Calculated properties

We ran r2SCAN on the AlAs/GaAs(001) heterostructure with an interfacial As atom replaced by P (1.56·10¹⁴ at./cm²) and found that its energy of segregation to the interface from within GaAs is -0.11 eV, its energy of segregation to the interface from within AlAs is 0.00 eV, its partition energy E_part (in AlAs − in GaAs) is -0.11 eV and its change in the band discontinuities ΔEv and ΔEc (AlAs minus GaAs) is 0.00 eV.

When O as an interstitial at the interface of NiSi0.5Ge0.5(10-1) on Si0.5Ge0.5(111) (1.88×10¹⁴ per cm²) is calculated with r2SCAN (remark: another sort of site lies lower; an idealized interface; this method failed its lab check), the energy of segregation to the interface from within Si0.5Ge0.5 is -0.58 eV, the energy of segregation to the interface from within NiSi0.5Ge0.5 is -3.32 eV, the partition energy E_part (in NiSi0.5Ge0.5 − in Si0.5Ge0.5) is 2.73 eV and the change in n-type Schottky barrier height (doped − undoped) is -0.01 eV.

We ran r2SCAN on C_Si at the NiSi2(001)/Si(001) interface (0.84·10¹⁴ at./cm²) (remark: another sort of site lies lower; an idealized interface; this method failed its lab check) and found that its segregation energy from bulk Si is -0.09 eV, its energy of segregation to the interface from within NiSi2 is -2.55 eV and its change in n-type Schottky barrier height (doped − undoped) is 0.05 eV.

We ran r2SCAN on C in place of Ge or Si at the interface of Si on Si0.75Ge0.25(001) (0.41×10¹⁴ per cm²) (remark: the alloy is an ordered stand-in) and found that its energy of segregation to the interface from within Si0.75Ge0.25 is -0.06 eV, its segregation energy from bulk Si is -0.04 eV and its band offset shift (Si − Si0.75Ge0.25) is 0.00 eV.